Computed values

## FePd3Cu2 (P4/mmm, No. 123)
r²SCAN results
distance between the nearest palladium and copper atoms: 2.58 angstrom
distance between the nearest iron and palladium atoms: 2.60 angstrom

## Ca2Mg2Cu3 (C2/m, No. 12)
r²SCAN results
dNN(Cu–Cu): 2.34 angstrom
distance between the nearest magnesium and copper atoms: 2.59 angstrom
distance between the nearest calcium and copper atoms: 2.80 angstrom

## C9H12Cu2N8O3 (P-1, No. 2)
r²SCAN+rVV10 results
distance between the nearest nitrogen and hydrogen atoms: 1.02 angstrom
distance between the nearest carbon and hydrogen atoms: 1.09 angstrom
distance between the nearest carbon and nitrogen atoms: 1.17 angstrom
distance between the nearest carbon and oxygen atoms: 1.26 angstrom
distance between the nearest copper and oxygen atoms: 1.89 angstrom

## WPt5Cu2 (I4/mmm, No. 139)
r²SCAN results
distance between the nearest platinum and copper atoms: 2.65 angstrom
dNN(Pt–Pt): 2.74 angstrom
distance between the nearest tungsten and platinum atoms: 2.74 angstrom

## Pd4Cu4Ag (P-1, No. 2)
r²SCAN results
dNN(Cu–Cu): 2.56 angstrom
distance between the nearest palladium and copper atoms: 2.60 angstrom
distance between the nearest palladium and silver atoms: 2.69 angstrom

## Sr8Rh3TaO16 (I-4)
r²SCAN results
distance between the nearest tantalum and oxygen atoms: 1.93 angstrom
distance between the nearest rhodium and oxygen atoms: 1.97 angstrom
distance between the nearest strontium and oxygen atoms: 2.43 angstrom

## Mn3Cr3W2O16 (P1, No. 1)
r²SCAN+U results
distance between the nearest tungsten and oxygen atoms: 1.84 angstrom
distance between the nearest manganese and oxygen atoms: 1.86 angstrom
distance between the nearest chromium and oxygen atoms: 1.94 angstrom

## Li4SiSe4 (Cmcm, No. 63)
r²SCAN results
distance between the nearest silicon and selenium atoms: 2.27 angstrom
distance between the nearest lithium and selenium atoms: 2.47 angstrom

## C10H6ClNO (P2_1/c, No. 14)
r²SCAN+rVV10 results
distance between the nearest carbon and hydrogen atoms: 1.08 angstrom
distance between the nearest carbon and oxygen atoms: 1.22 angstrom
distance between the nearest carbon and nitrogen atoms: 1.29 angstrom
dNN(C–C): 1.37 angstrom
distance between the nearest carbon and chlorine atoms: 1.76 angstrom

## VMoRhPt (Pmmm, No. 47)
r²SCAN results
distance between the nearest rhodium and platinum atoms: 2.70 angstrom
distance between the nearest vanadium and molybdenum atoms: 2.70 angstrom

## CaCoTeO6 (C2, No. 5)
r²SCAN+U results
distance between the nearest cobalt and oxygen atoms: 1.83 angstrom
distance between the nearest tellurium and oxygen atoms: 1.91 angstrom
distance between the nearest calcium and oxygen atoms: 2.37 angstrom

## FeRh5Ir6 (Immm)
r²SCAN results
distance between the nearest iron and iridium atoms: 2.68 angstrom
distance between the nearest rhodium and iridium atoms: 2.68 angstrom
dNN(Rh–Rh): 2.69 angstrom

## hafnium digermanide (HfGe2) (P6_222, No. 180)
r²SCAN results
dNN(Ge–Ge): 2.75 angstrom
distance between the nearest hafnium and germanium atoms: 2.77 angstrom

## YIr2Si (I4_1/amd, No. 141)
r²SCAN results
distance between the nearest iridium and silicon atoms: 2.32 angstrom
distance between the nearest yttrium and iridium atoms: 3.04 angstrom

## YCo2P2 (P4/nmm, No. 129)
r²SCAN results
distance between the nearest cobalt and phosphorus atoms: 2.20 angstrom
distance between the nearest yttrium and phosphorus atoms: 2.94 angstrom

## chromium heminitride (Cr2N) (Pbcn, No. 60)
r²SCAN results
distance between the nearest chromium and nitrogen atoms: 1.97 angstrom